Simulation summary

compound & space group & system & lab value & functional & remark & calculated optical gap E$_{opt}$ [eV] \\
\hline
CsCu2I3 & Cmcm & on the r2SCAN+rVV10 structure & - & G0W0 and the Bethe-Salpeter equation, for the lowest exciton, which may be dark or indirect & - & 3.47 \\
K$_{2}$CuGa$_{3}$Se$_{6}$ & C2/c & structure from r2SCAN with the rVV10 vdW correction & - & G0W0 and the Wannier-Mott model, for the lowest exciton, which may be dark or indirect & with the binding by the Wannier–Mott model & 2.64 \\
skutterudite IrSb$_{3}$ & - & r2SCAN-optimized structure & - & G0W0 and the Wannier-Mott model, for the lowest exciton, which may be dark or indirect & with the binding by the Wannier–Mott model & 0.51 \\
chalcopyrite CuAlTe$_{2}$ & - & structure from r2SCAN with the rVV10 vdW correction & band gap = 2.06 eV & G0W0 and the Wannier-Mott model, for the lowest exciton, which may be dark or indirect & with the binding by the Wannier–Mott model & 2.37 \\
Ba$_{3}$ThSe$_{7}$ & Imm2 & structure from r2SCAN with the rVV10 vdW correction & - & G0W0 and the Wannier-Mott model, for the lowest exciton, which may be dark or indirect & with the binding by the Wannier–Mott model & 2.14 \\